Computed values

DFT-r2SCAN run on orthorhombic Ag12Au21PdPt2 (Pmmm) finished: K_0 = 142 GPa